Computed values

When intermetallic TiNbWAl in P4mm is calculated with DFT-PBEsol, the bulk modulus is 171 GPa. We ran hybrid DFT (HSE06) on manganese yttrium bismuth oxide (Mn2YBiO6) in R3 and found that its magnetic moment per atom is 0.8 μB/atom. We ran r2SCAN+rVV10 on actinium lutetium selenide (AcLuSe3) in Cmcm and found that its calculated smallest valence-to-conduction band gap at the same k-point is 1.462 eV. When calcium tantalum vanadium oxide (CaTaVO6) in Cm is calculated with MACE-MPA-0 (machine-learned potential) (remark: doubtful: the cell and its end members may not have kept one structure), the mixing enthalpy with respect to C2/m CaV2O6 and C2/m CaTa2O6 is 28.23 meV/atom. When potassium lithium selenide (KLiSe) in P4/nmm (at 3 GPa) is calculated with PBE0@PBE, the calculated smallest valence-to-conduction band gap at the same k-point is 4.796 eV. We ran optB86b-vdW on TiAu4 in I4/mmm (remark: doubtful: it includes the strain energy of another functional's geometry) and found that its ΔEf is -0.1 eV/atom. We ran AM05 on LaAuZnSb2 in P3m1 and found that its cell volume per atom is 27 Å³ per atom. When Cu2SiTe2S in Cm is calculated with WC, the cell volume per atom is 23 Å³ per atom. We ran DFT (r2SCAN) on Sc2AlN3 in Immm (+2.4% uniaxial strain along [010]) and found that its strain energy per atom is 5.111 meV/atom and its uniaxial normal stress (compression negative) is 6.488 GPa. We ran DFT-PBEsol on intermetallic Sc4Co in I4/m (-0.5% biaxial strain in the (100) plane) (remark: without LO-TO splitting) and found that its highest optical phonon frequency at Γ is 239 cm^-1. When intermetallic TaNi in Cmcm is calculated with DFT (r2SCAN), the lowest zone-center optical phonon frequency (negative if imaginary) is 114.2 cm^-1. We ran GAM on K3HCl2 in P-3m1 and found that its ΔEf is -1.3 eV/atom. When indium gallium aluminum antimonide (In2GaAlSb4) in Pm is calculated with evGW0@r2SCAN, the calculated smallest valence-to-conduction band gap at the same k-point is 0.562 eV. When ZnHOF in R3m (started as Cm) is calculated with SevenNet-0 (machine-learned potential), the ΔEf is -1.7 eV/atom. We ran PET-OMat-S+D3(BJ) (machine-learned potential) on Mg2ZnI6 in C2/m and found that its cell volume per atom is 33 Å³ per atom. We ran vdW-DF-C09 on Hg6Se4TeS in Cm and found that its mixing enthalpy with respect to P3m1 Hg3Se2Te and P3m1 Hg3Se2S is -1.097 meV/atom.